Calculated properties

formula, space group, system, functional, remark, result
GaAl₂As₂Sb, Imm2, "(0 1 0) slab, 18.5 Å film", HSE06, -, specific surface energy 0.82 J/m^2
Au₇Ag₅ intermetallic, C2/m, "(0 1 0) slab, 8.6 Å film", BEEF-vdW, doubtful, density of electronic states g(E) within roughly 0.2 eV on either side of the Fermi level 0.339 states/eV per atom